Simulation summary

We ran r2SCAN on GdCuO3 (Pnma, no. 62) and found that its incompressibility is 132 GPa.
When the (010) surface plane of ordered LaP0.2As0.8 (Immm, no. 71) (6.1 Å thick film) is calculated with HISS, the calculated minimum direct band gap is 0.586 eV.
We ran MACE-MPA-0 (machine-learned potential) on Sc5SiSe4S (C2/m, no. 12) and found that its S-wave velocity of the polycrystalline material is 3.358 km s⁻¹ and its θD from the mean sound velocity is 396.0 K.
We ran PBEsol on rhombohedral LaNiO3 and found that its DOS within ~0.4 eV of EF is 0.390 states/eV per atom, its spin polarization near the Fermi level is -11.40 % and its maximum site-projected spin moment is 0.202 μB.
We ran vdW-DF-cx on the (010) surface plane of Ba3CuIn (C2/m, no. 12) (8.6 Å thick film) (remark: doubtful: it includes the strain energy of another functional's geometry) and found that its γ_surf is 0.68 J/m2.
When P on the Te site in ScTeSe (Cmcm, no. 63) (with 8.33% phosphorus) is calculated with r2SCAN+SOC, the DOS within ~0.4 eV of EF is 0.210 states/eV per atom.
When YPd5Si (P4/mmm, no. 123) is calculated with HISS, the DOS within ~0.4 eV of EF is 0.130 states/eV per atom.
When a neutral Ga-on-Ti antisite in Ti3Ir2Ga3 (P-62m) (24-atom cell) is calculated with r2SCAN, the average outward breathing displacement of the defect's nearest neighbours is 0.011 angstrom and the max. displacement of host atoms is 0.088 angstrom.
We ran vdW-DF-cx on Pb2ZnO2Cl2 (C2/m, no. 12) (remark: doubtful: it includes the strain energy of another functional's geometry) and found that its E_f is -1.45 eV/atom.
When In on the Ag site in AgCu6 (I4/mmm, no. 139) (1 out of 5) is calculated with r2SCAN, the DOS within ~0.4 eV of EF is 0.285 states/eV per atom.
We ran HSE06 on Fe on the B site in Mg3BN3 (P63/mmc, no. 194) (1 out of 8) and found that its calculated maximum gap around the Fermi energy is 2.390 eV, its calculated highest occupied to lowest unoccupied eigenvalue gap is 0.000 eV, its total magnetic moment per cell is 1 μB and its maximum site-projected spin moment is 0.121 μB.
We ran HISS on a sheet of Hf2TiSnS8 (C2/m) (2 layers) and found that its calculated bandgap energy is 1.79 eV.
We ran LAK on the (100) surface plane of Pb3S2Se (Immm, no. 71) (10.5 Å thick film) and found that its VBM depth below vacuum is 4.50 eV.
When Nb4Ru4C3N (I4mm, no. 107) is calculated with r2SCAN+SOC, the mean atomic volume is 12.2 Å^3/atom.
When Ca on the Mg site (next to 2 Bi and 10 Mg) in Mg14MnBi (P-6m2, no. 187) (1 out of 42) is calculated with PBEsol, the substitution energy E_sub is -0.32 eV.
When the (101) surface plane of MoGeSi (P4/nmm, no. 129) (12.4 Å thick film) is calculated with vdW-DF3-opt2, the work function is 5.05 eV.